Computed values

Bi2TeCl (#166), temperature: 300, doping: 20 by scattering in proportion to the density of states in r2SCAN with spin-orbit coupling → Seebeck coefficient with 10²⁰ electrons per cm³ at 300 K, with scattering in proportion to the density of states -82 μV/K, Seebeck coefficient with 10²⁰ holes per cm³ at 300 K, with scattering in proportion to the density of states -116 μV/K
ordered Rb0.5Li0.5CdBi (#164), temperature: 300, doping: 20 by scattering in proportion to the density of states in r2SCAN with spin-orbit coupling → Seebeck coefficient with 10²⁰ electrons per cm³ at 300 K, with scattering in proportion to the density of states -6 μV/K, Seebeck coefficient with 10²⁰ holes per cm³ at 300 K, with scattering in proportion to the density of states 82 μV/K
SnGeI4 (P21), temperature: 300, doping: 20 by scattering in proportion to the density of states in r2SCAN → Seebeck coefficient with 10²⁰ electrons per cm³ at 300 K, with scattering in proportion to the density of states -194 μV/K, Seebeck coefficient with 10²⁰ holes per cm³ at 300 K, with scattering in proportion to the density of states 117 μV/K
HoCuPF (#129), temperature: 300, doping: 20 by scattering in proportion to the density of states in r2SCAN with spin-orbit coupling → Seebeck coefficient with 10²⁰ electrons per cm³ at 300 K, with scattering in proportion to the density of states -28 μV/K, Seebeck coefficient with 10²⁰ holes per cm³ at 300 K, with scattering in proportion to the density of states 39 μV/K